## Al2AsSb [R3m]
TPSS results
remark: doubtful: it includes the strain energy of another functional's geometry
ΔHf: -0.27 eV per atom

## Ag3AsCu3N [Pmmm]
PET-OMAD-S (machine-learned potential) results
ΔHf: 0.68 eV per atom

## Au2Ge2Te5 [P-3m1]
PBE results
remark: doubtful: it includes the strain energy of another functional's geometry
ΔHf: -0.05 eV per atom

## Pb6S5Se [P-3m1]
RPBE results
remark: doubtful: it includes the strain energy of another functional's geometry
ΔHf: -0.64 eV per atom

## Lu2Si2O7 [P21/m]
PBEsol results
ΔHf: -3.25 eV per atom

## AlMoOs2 [Fm-3m]
r2SCAN+rVV10 results
ΔHf: -0.20 eV per atom

## SeTe3Zn4 [P-4m2]
PBEsol+D3(BJ) results
remark: doubtful: it includes the strain energy of another functional's geometry
ΔHf: -0.37 eV per atom

## MoSTe [R3m]
optB88-vdW results
ΔHf: -0.58 eV per atom

## Ba3ZrHf2O9 [P-3m1]
PBE results
ΔHf: -3.31 eV per atom

## Mn3Fe3Co2 [P-4m2]
LDA results
remark: doubtful: it includes the strain energy of another functional's geometry
ΔHf: 0.14 eV per atom

## O6Pb2SnTi [P4mm]
LDA results
remark: doubtful: it includes the strain energy of another functional's geometry
ΔHf: -2.06 eV per atom

## FeCuBC [Amm2]
r2SCAN results
remark: not the ground state; doubtful: it includes the strain energy of another functional's geometry
ΔHf: 0.44 eV per atom